Within r2SCAN, As_Ga antisite at the As core of the Lomer edge dislocation in gallium arsenide [F-43m] (Burgers vector 1/2⟨110⟩, line along ⟨110⟩, glide plane (001), core structure: 5/7 ring, one defect per 16.0 Å of line) (remark: not checked against measurements; the crystal between the cell's cores is strongly sheared) is found to have a transition level above the bulk valence band (+2/+1, in the bulk) of 0.22 eV and a transition level above the bulk valence band (+1/0, in the bulk) of 0.61 eV.
The C vacancy at the 30° Shockley partial in C [Fd-3m] (Burgers vector 1/6⟨112⟩, line along ⟨110⟩, glide plane (111), core structure: glide set, with its core atoms paired along the line, one defect per 10.1 Å of line) was studied in HSE06 on r2SCAN geometries (remark: not checked against measurements), where its transition level above the bulk valence band (+1/0, in the bulk) equals 0.75 eV, its transition level above the bulk valence band (0/-1, in the bulk) equals 2.27 eV and its transition level above the bulk valence band (-1/-2, in the bulk) equals 4.81 eV.
Interstitial N at the C-core 90° Lomer dislocation in silicon carbide [F-43m] (Burgers vector 1/2⟨110⟩, line along ⟨110⟩, glide plane (001), core structure: 5/7 ring, one defect per 12.3 Å of line) was studied in r2SCAN (remark: not checked against measurements; the crystal between the cell's cores is strongly sheared), where its transition level above the bulk valence band (+1/0, at the core) equals 1.08 eV, its transition level above the bulk valence band (0/-1, at the core) equals 1.58 eV, its transition level above the bulk valence band (+3/+1, in the bulk) equals 0.54 eV and its transition level above the bulk valence band (+1/0, in the bulk) equals 0.74 eV.
Cu on Ga's site at the threading mixed (a+c) dislocation in GaN [P63mc] (Burgers vector 1/3⟨11-23⟩, line along [0001], glide plane (1-100), lowest core structure found, one defect per 10.4 Å of line) was studied in HSE06 on r2SCAN geometries (remark: not checked against measurements), where its transition level above the bulk valence band (-1/-2, in the bulk) equals 2.94 eV.
Within r2SCAN, the V_Te defect at the 30° Shockley partial with Cd core in cadmium telluride [F-43m] (Burgers vector 1/6⟨112⟩, line along ⟨110⟩, glide plane (111), core structure: glide set, unreconstructed, one defect per 18.5 Å of line) (remark: not checked against measurements) is found to have a transition level above the bulk valence band (0/-2, at the core) of 1.00 eV and a transition level above the bulk valence band (+2/0, in the bulk) of 0.78 eV.
Within HSE06 on r2SCAN geometries, Sb substituting for Al at the core of the Sb-core 30° Shockley partial of aluminum antimonide [F-43m] (Burgers vector 1/6⟨112⟩, line along ⟨110⟩, glide plane (111), core structure: glide set, with its core atoms paired along the line, one defect per 17.5 Å of line) (remark: not checked against measurements; includes the potential of a charged line, which depends on the cell) is found to have a transition level above the bulk valence band (+2/+1, at the core) of 0.24 eV, a transition level above the bulk valence band (+1/0, at the core) of 0.26 eV and a transition level above the bulk valence band (0/-2, at the core) of 0.88 eV.